DFT results

Within r2SCAN+rVV10, Zn10As2S13 (space group Cm) is found to have a density ρ of 3.94 g/cm3, an energy relative to competing phases of 46 meV per atom and a cohesive energy (E_coh) of 3.28 eV atom⁻¹.

Within DD-RSH-CAM with spin-orbit coupling, 6R-plumbous iodide is found to have a calculated DD-RSH-CAM minimum direct gap minus fundamental gap of 0.00 eV.

Within derived from r2SCAN and from harmonic phonons (PBEsol), Li2NiO2 (space group P-3m1) is found to have a harmonic volumetric lattice heat capacity CV/V at 298 K (PBEsol) of 3.71 MJ/(m³·K).

Within r2SCAN+rVV10, CaPtGe2 (space group Cmcm) is found to have a density ρ of 8.12 g/cm3, an energy relative to competing phases of -26 meV per atom, a cohesive energy (E_coh) of 4.91 eV atom⁻¹ and a N(EF) of 0.29 per eV per atom.